Simulation summary

Compound; System; Theory; Remark; Result
gaseous ReI; name: rhenium monoiodide; G0W0@ωB97X-D3(BJ)//ωB97X-D3(BJ); "not checked against measurements; a ground state's spin is unsure"; "binding energy of occupied level 7 (counted from the highest, with levels of like energy grouped) 11.5 eV; binding energy of occupied level 8 (counted from the highest, with levels of like energy grouped) 12.2 eV; binding energy of occupied level 9 (counted from the highest, with levels of like energy grouped) 20.1 eV; binding energy of occupied level 10 (counted from the highest, with levels of like energy grouped) 20.6 eV"
gaseous SiMe3(acac); name: (acetylacetonato)trimethylsilane; G0W0@ωB97X-D3(BJ)//ωB97X-D3(BJ); -; "binding energy of occupied level 7 (counted from the highest, with levels of like energy grouped) 13.2 eV; binding energy of occupied level 8 (counted from the highest, with levels of like energy grouped) 13.7 eV; binding energy of occupied level 9 (counted from the highest, with levels of like energy grouped) 14.0 eV; binding energy of occupied level 10 (counted from the highest, with levels of like energy grouped) 14.3 eV; binding energy of occupied level 11 (counted from the highest, with levels of like energy grouped) 14.3 eV; binding energy of occupied level 12 (counted from the highest, with levels of like energy grouped) 14.5 eV"
gaseous B(CO); name: carbonylboron; G0W0@ωB97X-D3(BJ)//ωB97X-D3(BJ); not checked against measurements; "binding energy of occupied level 7 (counted from the highest, with levels of like energy grouped) 20.4 eV; binding energy of occupied level 8 (counted from the highest, with levels of like energy grouped) 22.2 eV; binding energy of occupied level 9 (counted from the highest, with levels of like energy grouped) 34.6 eV"
gaseous BH(OtBu); name: (tert-butoxo)hydridoboron; G0W0@ωB97X-D3(BJ)//ωB97X-D3(BJ); not checked against measurements; "binding energy of occupied level 7 (counted from the highest, with levels of like energy grouped) 13.5 eV; binding energy of occupied level 8 (counted from the highest, with levels of like energy grouped) 13.6 eV; binding energy of occupied level 9 (counted from the highest, with levels of like energy grouped) 13.8 eV; binding energy of occupied level 10 (counted from the highest, with levels of like energy grouped) 14.6 eV; binding energy of occupied level 11 (counted from the highest, with levels of like energy grouped) 14.9 eV; binding energy of occupied level 12 (counted from the highest, with levels of like energy grouped) 15.2 eV"
gaseous LuOCl; name: chlorooxolutetium; G0W0@ωB97X-D3(BJ)//ωB97X-D3(BJ); not checked against measurements; "binding energy of occupied level 7 (counted from the highest, with levels of like energy grouped) 23.4 eV; binding energy of occupied level 8 (counted from the highest, with levels of like energy grouped) 24.7 eV; binding energy of occupied level 9 (counted from the highest, with levels of like energy grouped) 36.2 eV"
gaseous SiPh; name: phenylsilicon; G0W0@ωB97X-D3(BJ)//ωB97X-D3(BJ); not checked against measurements; "binding energy of occupied level 7 (counted from the highest, with levels of like energy grouped) 12.9 eV; binding energy of occupied level 8 (counted from the highest, with levels of like energy grouped) 13.1 eV; binding energy of occupied level 9 (counted from the highest, with levels of like energy grouped) 14.7 eV; binding energy of occupied level 10 (counted from the highest, with levels of like energy grouped) 14.8 eV; binding energy of occupied level 11 (counted from the highest, with levels of like energy grouped) 15.1 eV; binding energy of occupied level 12 (counted from the highest, with levels of like energy grouped) 15.2 eV"
gaseous Mo(CO)(PH3); name: carbonyl(phosphine)molybdenum; G0W0@ωB97X-D3(BJ)//ωB97X-D3(BJ); "not checked against measurements; a ground state's spin is unsure"; "binding energy of occupied level 7 (counted from the highest, with levels of like energy grouped) 11.5 eV; binding energy of occupied level 8 (counted from the highest, with levels of like energy grouped) 13.0 eV; binding energy of occupied level 9 (counted from the highest, with levels of like energy grouped) 13.1 eV; binding energy of occupied level 10 (counted from the highest, with levels of like energy grouped) 13.3 eV; binding energy of occupied level 11 (counted from the highest, with levels of like energy grouped) 13.7 eV; binding energy of occupied level 12 (counted from the highest, with levels of like energy grouped) 13.9 eV"
gaseous Ir(NMe2); name: (dimethylamido)iridium; G0W0@ωB97X-D3(BJ)//ωB97X-D3(BJ); not checked against measurements; "binding energy of occupied level 7 (counted from the highest, with levels of like energy grouped) 9.2 eV; binding energy of occupied level 8 (counted from the highest, with levels of like energy grouped) 9.3 eV; binding energy of occupied level 9 (counted from the highest, with levels of like energy grouped) 10.9 eV; binding energy of occupied level 10 (counted from the highest, with levels of like energy grouped) 12.8 eV; binding energy of occupied level 11 (counted from the highest, with levels of like energy grouped) 13.5 eV; binding energy of occupied level 12 (counted from the highest, with levels of like energy grouped) 14.1 eV"